In vacancy near the interface of pseudomorphic In0.5Ga0.5As on InP(001), d = 3.7 Å from interface 1 into InP, NN: 4 P | DFT (r2SCAN) (remark: one site in one model; a metastable level in HSE06; the defect moves or rebonds away from this site; not converged with the cell's size; the same calculation in HSE06 missed its lab check) | transition level above valence band of In0.5Ga0.5As (-1/-2) 0.16 eV